{"formula": "a bilayer of BiTeBr (Br-Bi-Te from the bottom) on BiTeBr (Te-Bi-Br from the bottom) sliding from AbC AcB to AbC BaC stacking", "case": "sites lettered from the bottom, anions in capitals", "xc": "LDA", "remark": "not checked against measurements", "lattice constant (fixed at the lone layer's) [Å]": 4.211, "change in the electrostatic potential step (vacuum above minus below) [mV]": 29.8, "switchable 2D polarization (half the magnitude of the change in the vertical dipole per area) [pC/m]": 0.132, "sliding barrier [meV per unit cell]": 19.29, "sliding barrier per area [meV/Å²]": 1.256, "peak interlayer shear stress [MPa]": 271}
{"formula": "in-plane Mg diffusion at the Ir(111)/TiN(111) coincidence interface (Ti-terminated TiN)", "case": "periodic interface cell with 16:13 surface cells, 13.9° between the lattices, TiN strain 0.8% × 0.8%", "xc": "RPBE", "remark": "the same calculation in r2SCAN missed its lab check; an idealized interface; metastable, as the host can rebuild around the defect", "energy of the pair of substitutional Mg and a vacancy on Ir sites above the most stable state of Mg there [eV]": 1.20}
{"formula": "c-In₂O₃", "case": "Na at the In position (Na_{In}), 6-coordinate In site, mean In–O bond length 2.18 Å, spin-only moments 1 μB (charge -1) and 0 μB (charge -2)", "xc": "HISS", "remark": "one charge is never the lowest (negative U); such values missed their lab check", "vertical emission energy if radiative (electron capture at charge -1) [eV]": 0.47, "vertical photoionization energy (electron release from charge -2) [eV]": 3.07}
{"formula": "H adatom on Ru(101̄5) precovered with 11.8 B atoms per nm²", "case": "surface cell area 1.35 nm²", "xc": "optB88-vdW//rev-vdW-DF2", "remark": "the same calculation in rev-vdW-DF2 missed its lab check on clean surfaces", "formation energy (against H2(g)) [eV]": -0.54, "change in adsorption energy from the clean surface (positive if weaker) [eV]": 0.07}
{"formula": "dissociation of adsorbed Al(CH₃)₃ into adsorbed Al(CH₃)₂ and CH₃ on the Al/Ir-terminated IrAl(110) surface bearing 9.8 F atoms per nm²", "case": "surface cell area 1.02 nm²", "xc": "rev-vdW-DF2", "remark": "the layer has a lower arrangement that the search missed; the surface itself rearranges; the layer rearranges into a higher form than its reference, and a lower one may exist; the search may have missed a lower arrangement of the layer; may include a further rebuilding of the surface; an earlier saddle may be higher", "Al-C distance in the transition state (breaking bond) [Å]": 3.25, "magnitude of the transition state's imaginary frequency (rigid slab) [cm-1]": 305, "net Bader charge on the adsorbate in the transition state [e]": 1.17, "zero-point correction to the forward barrier [eV]": -0.06}
{"formula": "quartz-type GeO₂", "case": "Si–Si defect pair (Si_{Ge}–Si_{Ge}), charge 0, C1 symmetry, local vibrational mode: the highest of 16", "xc": "RPBE at r2SCAN's lattice", "remark": "its lab check passed, but had no case like this", "harmonic wavenumber [cm-1]": 1043}
{"formula": "m-ZrO₂", "case": "Pt at the Zr position (Pt_{Zr}), total spin moment of 1 μB in the -1 charge state and 0 μB in the -2 charge state, with a metastable structure in the -2 charge state", "xc": "r2SCAN + one-dimensional multiphonon theory with HSE06 coupling", "remark": "one charge is never the lowest (negative U); depends on where the coupling is taken; such values missed their lab check badly, and real capture can be far faster", "direct multiphonon capture cross-section at 300 K (electron capture at charge -1) [cm²]": 3.5e-17}
{"formula": "amorphous InGaO_x (In/Ga = 1/5)", "case": "O atom (bonded to 3 Ga; to 2 Ga without the defect; 3.37 Å from the defect) at an O vacancy (charge +2; the missing O was bonded to 3 Ga; nearest metals Ga at 1.6 Å, Ga at 2.0 Å, Ga at 2.1 Å, In at 2.9 Å and Ga at 3.6 Å)", "xc": "LAK on r2SCAN geometries", "remark": "such values missed their lab check; a learned potential made the glass", "quadrupole coupling C_Q of ¹⁷O [MHz]": 4.41}
{"formula": "O vacancy in the interfacial region between an amorphous Al₂O₃ film and the SnO(001) substrate", "case": "1.7 Å into the amorphous Al2O3 from interface 1, total charge +1, reaction: H in the O vacancy → the vacancy + H on a nearby anion", "xc": "r2SCAN+rVV10 + transition-state theory with a kT/h prefactor", "remark": "one path at one site in one model; the products have a lower arrangement; not checked against measurements", "log10 of the zero-point-corrected reverse rate per second (at 125 °C)": 10.1, "log10 of the zero-point-corrected reverse rate per second (at 400 °C)": 11.5}
{"formula": "amorphous InZnO_x (In/Zn = 5/1)", "case": "In atom (bonded to 6 O; 2.73 Å from the defect) at interstitial H (charge -1; as a hydroxyl; nearest metals In at 2.6 Å, In at 2.7 Å, In at 2.7 Å, In at 3.0 Å and In at 3.1 Å)", "xc": "HSE06 on r2SCAN geometries", "remark": "such values missed their lab check, which had only other elements; a learned potential made the glass; it may ionize in a larger cell; metals trap two of the electrons, and in HSE06 such forms are almost never as stable as charge +1; includes a lasting rearrangement of the glass", "quadrupole coupling C_Q of ¹¹⁵In [MHz]": -161}
{"formula": "amorphous GaZnO_x (Ga/Zn = 1/5)", "case": "O atom (bonded to 4 Zn; to 5 Zn without the defect; 3.63 Å from the defect) at interstitial H (charge -1; as a hydroxyl; nearest metals Zn at 2.3 Å, Zn at 2.3 Å, Ga at 2.4 Å, Zn at 2.4 Å and Zn at 2.6 Å)", "xc": "r²SCAN", "remark": "not checked against measurements; a learned potential made the glass; it may ionize in a larger cell; metals trap two of the electrons, and in HSE06 such forms are almost never as stable as charge +1; without the cell's charged background, about 0.2 eV higher per unit of positive charge; with the core hole its sign may differ", "initial-state O 1s binding-energy shift (relative to its element's mean in the defect-free film) [eV]": -0.18, "initial-state O 1s binding-energy shift (relative to the same atom without the defect) [eV]": -0.36}
{"formula": "intermediate of Br₂-mediated oxidation of the Al–P bond of Al(OH)₂(H₂O)–PH₂, a cluster model of AlP, in water", "case": "3 further explicit waters, etchant at 1 mol/L, multistep oxidation; at this point: with the bond whole and no new group other than water on the metal after the oxidant has split", "xc": "ωB97M-V/SMD//B3LYP-D4", "Al-P Wiberg bond order (bond to the leaving group)": 0.44, "intrinsic atomic orbital charge on the central Al [e]": 1.39, "intrinsic atomic orbital charge on the leaving P [e]": 0.40}
{"formula": "bilayer of WSiGeN4 (N-Si-N-W-N-Ge-N from the bottom) on WSiGeN4 (N-Ge-N-W-N-Si-N from the bottom) in AbBcBbA BaAcAaB stacking", "case": "sites labeled bottom to top, uppercase for anions and lowercase for cations", "xc": "rev-vdW-DF2 with spin-orbit coupling", "remark": "not checked against measurements", "theoretical band gap [eV]": 1.60}
{"formula": "α-cristobalite SiO₂(101) surface with 4.9 single silanol groups per nm²", "case": "band of the O-H stretch of weakly hydrogen-bonded OH bonded to Hf and Si (mixed with the O-H stretch of weakly hydrogen-bonded OH bonded to Si; one mode per cell) at the reacting site after the step O-HfBr3* + H → O-HfBr2* + HBr (earlier: HfBr4 binds at O-H and loses Br as HBr), cell area 1.6 nm²", "xc": "r2SCAN+rVV10", "remark": "such values missed their lab check in r2SCAN+rVV10; the product may have lower forms", "harmonic wavenumber [cm-1]": 3570, "harmonic wavenumber with D in place of H [cm-1]": 2601}
{"formula": "single B adatom on uncoated NiAl(110)", "xc": "r2SCAN+rVV10", "remark": "not checked against measurements", "adsorption energy from the free atom (negative if bound) [eV]": -5.635}
{"formula": "protolytic elimination of HBr from ScBr₂F + HF to form ScBrF₂ in the gas phase", "xc": "ωB97M-V//ωB97X-D3(BJ)", "remark": "this method missed its lab check on transition metals' reaction enthalpies", "reaction enthalpy at 298 K [kJ/mol]": -20.6, "Gibbs energy of reaction at 100 °C and 1 bar [kJ/mol]": -22.8, "Gibbs energy of reaction at 200 °C and 1 bar [kJ/mol]": -23.6, "Gibbs energy of reaction at 300 °C and 1 bar [kJ/mol]": -24.4, "Gibbs energy of reaction at 400 °C and 1 bar [kJ/mol]": -25.3}